rev-vdW-DF2 run on bare Rh(111) surface, ordered monolayer of the phosphonic acid C6H7O3P (R-PO(OH)2 → RPO3* + H2, R = phenyl) (remark: this kind of calculation missed its lab check) finished: surface density that minimises the energy per adsorbed molecule (3.22, 4.02 and 4.6 compared) = 4.02 molecules/nm²
optB88-vdW on rev-vdW-DF2 geometries run on bare Cu(100) surface, ordered monolayer of the thiol C6HF5S (R-SH → RS* + ½ H2, R = pentafluorophenyl) (remark: this kind of calculation missed its lab check; without the metal adatoms that real thiolates bind) finished: surface density that minimises the energy per adsorbed molecule (2.63, 3.16 and 3.94 compared) = 3.94 molecules/nm²
BEEF-vdW on rev-vdW-DF2 geometries run on bare MgO(100), ordered monolayer of the thiol C4H10S (R-SH → RS* + H*, R = butyl, H* on a surface anion) (remark: this kind of calculation missed its lab check; at one density or more, protons moved, so the layer isn't quite the equation's product) finished: surface density that minimises the energy per adsorbed molecule (3.25, 3.79 and 4.55 compared) = 4.55 molecules/nm²
rev-vdW-DF2 run on bare Mo2N(001) in its β phase, ordered monolayer of the thiol C18H38S (R-SH → RS* + ½ H2, R = octadecyl) (remark: this kind of calculation missed its lab check; r2SCAN+rVV10's magnetism here may be an artefact) finished: most favorable packing density by energy per molecule (3.69 or 5.54) = 3.69 molecules/nm²
r²SCAN+rVV10 on rev-vdW-DF2 geometries run on bare Nb(110) surface, ordered monolayer of the thiol C18H38S (R-SH → RS* + ½ H2, R = octadecyl) (remark: this kind of calculation missed its lab check) finished: surface density that minimises the energy per adsorbed molecule (3.72, 4.34 and 5.21 compared) = 4.34 molecules/nm²
BEEF-vdW on rev-vdW-DF2 geometries run on bare Au(111) surface, ordered monolayer of the carboxylic acid C8H8O2 (R-COOH → RCOO* + ½ H2, R = benzyl) (remark: this kind of calculation missed its lab check; without the herringbone reconstruction) finished: surface density that minimises the energy per adsorbed molecule (3.43, 3.92 and 4.58 compared) = 3.43 molecules/nm²
optB88-vdW on rev-vdW-DF2 geometries run on bare GaN(10-10), ordered monolayer of the carboxylic acid C7HF5O2 (R-COOH → RCOO* + H*, R = pentafluorophenyl, H* on a surface anion) (remark: this kind of calculation missed its lab check) finished: surface density that minimises the energy per adsorbed molecule (2.43, 3.04 and 4.06 compared) = 3.04 molecules/nm²
BEEF-vdW on rev-vdW-DF2 geometries run on bare (110) surface of RuAl, ordered monolayer of the alcohol C8H18O (R-OH → RO* + ½ H2, R = octyl) (remark: this kind of calculation missed its lab check; r2SCAN+rVV10's magnetism here may be an artefact) finished: surface density that minimises the energy per adsorbed molecule (3.19, 3.99 and 5.32 compared) = 3.99 molecules/nm²
optB88-vdW on rev-vdW-DF2 geometries run on hydroxylated wurtzite ZnO(0001), with 5.6 bridging OH per nm², ordered monolayer of the aminosilane C22H49NSi (O-H* + R-SiMe2(NMe2) → O-SiMe2R* + HNMe2, R = octadecyl) (remark: this kind of calculation missed its lab check; the polar slab has an unscreened field) finished: most favorable packing density by energy per molecule (2.22 or 2.77) = 2.77 molecules/nm²
BEEF-vdW on rev-vdW-DF2 geometries run on bare GeO2(110) in the rutile structure, ordered monolayer of the sulfonic acid C18H38O3S (R-SO3H → RSO3* + H*, R = octadecyl, H* on a surface anion) (remark: this kind of calculation missed its lab check; sensitive to the slab's thickness; at one density or more, not every molecule is bonded to the surface; at one density or more, protons moved, so the layer isn't quite the equation's product) finished: surface density that minimises the energy per adsorbed molecule (2.8, 3.74 and 4.2 compared) = 2.80 molecules/nm²
optB88-vdW on rev-vdW-DF2 geometries run on bare Ta(110) surface, ordered monolayer of the carboxylic acid C13H23F3O2 (R-COOH → RCOO* + ½ H2, R = 12,12,12-trifluorododecyl) (remark: this kind of calculation missed its lab check; at one density or more, a carboxylate has bent over, and binds through its carbon too) finished: surface density that minimises the energy per adsorbed molecule (3.26, 3.72 and 4.35 compared) = 3.26 molecules/nm²
r²SCAN+rVV10 on rev-vdW-DF2 geometries run on bare (10-10) surface of AlN, ordered monolayer of the sulfonic acid C6H6O3S (R-SO3H → RSO3* + H*, R = phenyl, H* on a surface anion) (remark: this kind of calculation missed its lab check) finished: surface density that minimises the energy per adsorbed molecule (2.59, 3.24 and 4.32 compared) = 3.24 molecules/nm²
rev-vdW-DF2 run on bare anatase TiO2(101), ordered monolayer of the carboxylic acid C7HF5O2 (R-COOH → RCOO* + H*, R = pentafluorophenyl, H* on a surface anion) (remark: this kind of calculation missed its lab check) finished: surface density that minimises the energy per adsorbed molecule (2.07, 2.58 and 3.45 compared) = 2.58 molecules/nm²
rev-vdW-DF2 run on bare (100) surface of TiC, ordered monolayer of the phosphonic acid C6H7O3P (R-PO(OH)2 → RPO3H* + ½ H2, R = phenyl) (remark: this kind of calculation missed its lab check) finished: surface density that minimises the energy per adsorbed molecule (3.06, 3.57 and 4.29 compared) = 3.57 molecules/nm²
BEEF-vdW on rev-vdW-DF2 geometries run on bare (110) surface of NiAl, ordered monolayer of the alkyne C6H10 (R-C≡CH → RCC* + ½ H2, R = butyl) (remark: this kind of calculation missed its lab check) finished: most favorable packing density by energy per molecule (3.46 or 4.33) = 4.33 molecules/nm²
r²SCAN+rVV10 on rev-vdW-DF2 geometries run on diamond(111), with one H on each top C atom, ordered monolayer of the alkyne C12H5F17 (C-H* + R-C≡CH → C-CH=CHR*, R = 1H,1H,2H,2H-perfluorodecyl) (remark: this kind of calculation missed its lab check) finished: surface density that minimises the energy per adsorbed molecule (2.61, 3.04 and 3.65 compared) = 3.04 molecules/nm²
r²SCAN+rVV10 on rev-vdW-DF2 geometries run on bare Co(0001) surface, ordered monolayer of the amine C10H6F17N (R-NH2 → RNH2*, R = 1H,1H,2H,2H-perfluorodecyl) (remark: this kind of calculation missed its lab check) finished: surface density that minimises the energy per adsorbed molecule (2.72, 3.17 and 3.81 compared) = 3.17 molecules/nm²
BEEF-vdW on rev-vdW-DF2 geometries run on bare TiN(100), ordered monolayer of the amine C10H6F17N (R-NH2 → RNH2*, R = 1H,1H,2H,2H-perfluorodecyl) (remark: this kind of calculation missed its lab check) finished: surface density that minimises the energy per adsorbed molecule (2.8, 3.2 and 3.74 compared) = 3.20 molecules/nm²
optB88-vdW on rev-vdW-DF2 geometries run on bare m-ZrO2(001) surface, ordered monolayer of the alcohol C8H18O (R-OH → RO* + H*, R = octyl, H* on a surface anion) (remark: this kind of calculation missed its lab check) finished: most favorable packing density by energy per molecule (2.48 or 3.73) = 3.73 molecules/nm²
BEEF-vdW on rev-vdW-DF2 geometries run on bare Ir(111), ordered monolayer of the phosphonic acid C7H9O3P (R-PO(OH)2 → RPO3H* + ½ H2, R = benzyl) (remark: this kind of calculation missed its lab check) finished: surface density that minimises the energy per adsorbed molecule (3.93, 4.49 and 5.24 compared) = 3.93 molecules/nm²
r²SCAN+rVV10 on rev-vdW-DF2 geometries run on bare SnO2(110) in the rutile structure, ordered monolayer of the carboxylic acid C12H24O3 (R-COOH → RCOO* + H*, R = 11-hydroxyundecyl, H* on a surface anion) (remark: this kind of calculation missed its lab check; sensitive to the slab's thickness; at one density or more, not every molecule is bonded to the surface; at one density or more, protons moved, so the layer isn't quite the equation's product) finished: surface density that minimises the energy per adsorbed molecule (2.33, 3.11 and 4.66 compared) = 2.33 molecules/nm²